At the ωB97X-D3(BJ) level, gaseous V(O)H⁻ (quartet, anion of: hydridooxovanadium) shows a zero point energy (ZPE) of 0.170 eV. According to rev-vdW-DF2//r²SCAN+rVV10, the reaction [C5H14NSi]* + HfCp2Me2 → Me* + [C5H14NSi]Hf(C5H5)2Me* (HfCp2Me2 = bis(cyclopentadienyl)dimethylhafnium) at a full inhibitor layer of (dimethylamino)trimethylsilane (bound by SiMe3(NMe2) → SiC5H14N* + ½ H2; 2.0 per nm²) on clean tungsten (110) surface (simulation cell cross-section 1.48 nm²) (remark: not checked against measurements; other bonds change too) has an energy of the adsorbed products relative to the separated reactants of 0.11 eV. According to B2GP-PLYP-D3(BJ)//ωB97X-D3(BJ), the gas-phase dissociative electron attachment e⁻ + SnF4(NHMe2) → SnF4⁻ + HNMe2 (remark: not checked against measurements) has a reaction threshold energy from thermochemistry at 0 K of -0.97 eV. According to HSE06 ΔSCF on r²SCAN geometries, interstitial H next to interstitial H in C (Fd-3m) (charge 0, atom: C with 1 H at 1.02 Å and 3 C at 1.50 Å, 1.0 Å from the defect) (remark: such values missed their lab check; it made C-H's shift too negative) has a ΔEB(C 1s) relative to the perfect crystal of -1.48 eV. At the DFT (r2SCAN) level, La₃Pt₄ (R3̄, No. 148) (r2SCAN-relaxed structure) shows a ballistic conductance per unit area across the (0001) plane of 0.318 ×10¹⁵ S/m², a ballistic conductance per unit area across the (101̄0) plane of 0.219 ×10¹⁵ S/m², a ballistic conductance per unit area across the (112̄0) plane of 0.217 ×10¹⁵ S/m² and a ballistic conductance per unit area across the (101̄1) plane of 0.299 ×10¹⁵ S/m². At the r²SCAN+rVV10 level, In adatom on a free-standing 1T-PtSe₂ monolayer with a nearest-neighbour Se divacancy across the layer, one vacancy in the top and one in the bottom face (adsorption minimum, periodically repeated 46-atom sheet) shows a HOMO energy referenced to vacuum at the atom-bearing face of -5.28 eV and an absolute LUMO level on the vacuum scale, atom side of -4.75 eV. According to scalar-relativistic Hartree-Fock, an isolated pair of neutral Zn and Ba atoms (lowest electronic state found, relative to the separate atoms) (remark: not checked against measurements) has an E_int at R = 0.7 Å of 782.6 eV, an E_int at R = 0.8 Å of 471.9 eV, an E_int at R = 0.9 Å of 287.3 eV, an E_int at R = 1 Å of 180.3 eV, an E_int at R = 1.1 Å of 117.6 eV and an E_int at R = 1.2 Å of 79.28 eV. According to DFT (r2SCAN), ZrO₂ with the monoclinic P21/c structure, Gd acceptors on 6.25% of the cation sublattice, O-site vacancies (1.56%) providing charge compensation (lattice-matched to the polar phase's (001) plane under 0% biaxial strain, own minimum-energy orientation, cation disorder from a single Zr₃₀Gd₂O₆₃ SQS) (remark: not checked against measurements) has a tr(ε^S)/3 (static, relative) of 19.8, a static permittivity normal to the film at fixed strain, with its long axis along the film's normal and its twofold axis in the film's plane of 16.9, a direction-averaged optical permittivity of 4.79, a smallest principal component of the clamped static dielectric tensor of 16.6, a median principal value of the static relative permittivity tensor, constant strain of 21.1 and an ε_max^S (static, largest principal value) of 21.7. According to scalar-relativistic PBE0, an isolated system of one neutral aluminum atom and one neutral osmium atom (lowest electronic state found, head-on collision, vs. center-of-mass energy) (remark: not checked against measurements) has an internuclear separation at closest approach for E = 300 eV of 0.788 Å, an internuclear separation at closest approach for E = 1000 eV of 0.557 Å and an internuclear separation at closest approach for E = 3000 eV of 0.3881 Å. According to optB86b-vdW, a van der Waals stack of 5 WS₂ monolayers in AbA-BcB-AbA-CaC-AcA registry (stacking written from the bottom layer up, anion sites capitalized) (remark: not checked against measurements) has a vertical distance between the adjacent surface atomic planes of layers 1 and 2, counted from the bottom of 3.067 Å, a vertical distance between the adjacent surface atomic planes of layers 2 and 3, counted from the bottom of 3.065 Å, a vertical distance between the adjacent surface atomic planes of layers 3 and 4, counted from the bottom of 3.066 Å and a vertical distance between the adjacent surface atomic planes of layers 4 and 5, counted from the bottom of 3.077 Å. At the ωB97M-V/SMD//B3LYP-D4 level, the first transition state in the aqueous cleavage of the Ge-Ge bond of Ge(GeH3)(OH)2-GeH3 (a cluster model of germanium) by H3PO4 (3 further explicit waters, etchant at 1 mol/L, associative path; at this point: Ge-O forms and H transfer) shows a WBI(Ge–Ge_leaving) of 0.93, a partial charge on the central Ge from IAO population analysis of 0.95 e, an IAO charge on the leaving Ge of 0.24 e and a Wiberg bond index of the forming Ge–O bond of 0.42. According to rev-vdW-DF2 with HSE06 band edges, P on Mg's site in MgO (Fm-3m) (with the pure elements as reservoirs) (remark: not checked against measurements) has an energy of defect formation with the Fermi level at the gap centre of 5.67 eV and a favored charge state for the Fermi level at the gap center of 1 e. At the rev-vdW-DF2 level, MoOCl₃(ads) → MoCl₃(ads) + O(ads) on the Mo(110) surface (remark: it probably has a faster way to split; further bonds break past the saddle) shows a breaking Mo-O bond distance at the TS of 2.72 Å, a rigid-slab imaginary frequency at the first-order saddle point, given as a positive number of 35 cm-1, a net QTAIM charge on the adsorbate in the transition state of -2.11 e and a ZPVE correction to the forward barrier height of -0.01 eV. According to r²SCAN-D4//ωB97X-D3(BJ), the gas-phase dissociative ionization e⁻ + TaCl2(OEt) → TaCl2⁺ + OEt + 2 e⁻ (remark: not checked against measurements; a structure keeps a stray imaginary mode) has a reaction threshold energy from thermochemistry at 0 K of 12.62 eV. At the r²SCAN on HSE06 geometries level, the gallium–vacancy pair (GaSi–VSi) in Si-I (charge -1, spin 1, about C3v symmetry, nucleus: Si with 4 Si at 2.36 to 2.37 Å, 3.98 Å from the atom with the most spin, mean of 3 alike) (remark: the isotropic part lacks core polarization) shows a Fermi-contact hyperfine coupling a for silicon-29 of -11.5 MHz and a ²⁹Si anisotropic hyperfine parameter b (with A∥ = a + 2b) of -1.65 MHz. At the DFT (r2SCAN) level, Sn on Al's site in YAl3N4 (Cm) (an ordered alloy, on the 2a site with 4 N neighbours at a mean 1.96 Å) shows a number of singly occupied orbitals in the +1 charge state of 0.0, a number of singly occupied orbitals in the 0 charge state of 1 and a number of singly occupied orbitals in the -1 charge state of 0.0. According to r²SCAN+rVV10, an unsupported (001) nanosheet comprising 6 cationic layers of t-HfO₂ (P42/nmc) (4 adsorbed H₂O per face per 25 Å² surface unit cell, indices based on a 3.6 × 3.6 × 5.2 Å unit cell) (remark: not checked against measurements; the film left that phase as it relaxed, and what it became depends on the search) has a surface excess stress per side of the slab, parallel to the 5.04 Å cell axis (negative if compressive) of -1.53 N/m, an excess stress per surface transverse to the 5.04 Å cell edge (positive values tensile) of 0.61 N/m and a magnitude of the shear component of the excess stress per face along the 5.04 Å axis of 0.26 N/m. According to hybrid DFT (HSE06), a vacancy of Se beside a vacancy of Se in the same plane in free-standing monolayer 1T-PtSe2 (remark: an unsure charge correction; such values missed their lab check) has an E(2+/+) - E_VBM of -0.31 eV, an E_CBM - E(2+/+) of 2.29 eV and a (+2/+1) charge transition level relative to the vacuum level of -6.44 eV. According to DFT (PBEsol), P on Al's site in zinc-blende AlAs (F-43m) (charge +2) has a P self-force constant (same in all directions) of 11.0 eV/Å². According to ωB97M-V/SMD//B3LYP-D4, the aqueous cleavage of the Ge-F bond of Ge(OH)3-F by HCl (3 further explicit waters, etchant at 1 mol/L, its parts already together, associative path) (remark: this method missed its lab check) has a gas-phase electronic contribution to the activation free energy at 25 °C of -77.6 kJ/mol, a continuum solvation component of the Gibbs free energy barrier at 25 °C of 49.3 kJ/mol, a zero-point correction to the Gibbs free energy barrier at 25 °C of 4.5 kJ/mol, a thermal enthalpy contribution to the Gibbs free energy of activation at 25 °C of -0.5 kJ/mol and an entropy correction (-TΔS) to the Gibbs activation energy at 25 °C of 53.0 kJ/mol. At the rev-vdW-DF2 level, SiF₃I(ads) → SiF₃(ads) + I(ads) on Si-terminated tetragonal MoSi₂(112) (remark: not checked against measurements) shows an energy change of the surface reaction, each species adsorbed on its own of -1.41 eV. According to DD-RSH-CAM, rhodium on the tungsten site (RhW) in 2H-WSe₂ has a shortest Rh–Se separation, defect charge +1 of 2.44 Å, a displacement of Rh from the lattice site in charge state +1 of 0.25 Å, a shortest Rh–Se separation, defect charge 0 of 2.45 Å, a displacement of Rh from the lattice site in charge state 0 of 0.26 Å, a shortest Rh–Se separation, defect charge -1 of 2.38 Å and a displacement of Rh from the lattice site in charge state -1 of 0.61 Å. At the RPBE//r²SCAN+rVV10 level, the ligand transfer F* + SiCl4 → Cl* + SiFCl3, which hands Cl to a top Al atom (originally bonded to 2 O and 2 F) on fluorinated α-phase Al₂O₃(0001) with 10.2 F per square nanometre (1.37 nm^2 surface supercell) (remark: not checked against measurements; the starting site has a lower form) shows an adsorption energy of the unreacted molecule (negative = exothermic) of 0.46 eV, a reaction energy at infinite separation of both reactants and products of -0.21 eV, a reaction energy before product desorption, relative to the separated reactants of 0.12 eV and an energy of the desorbed gaseous product relative to its adsorbed state of -0.33 eV. At the ωB97X-D3(BJ) level, an intermediate of the gas-phase oxidative addition RhCl(PF3)2 + H2 → RhH2Cl(PF3)2 (singlet, with both the old and the new bonds) shows a S − S(separated reactants) at 298 K and 1 bar of -110.0 J/(mol K) and a sum of Hirshfeld atomic charges Σq over the fragment from reactant 1 of -0.10 e.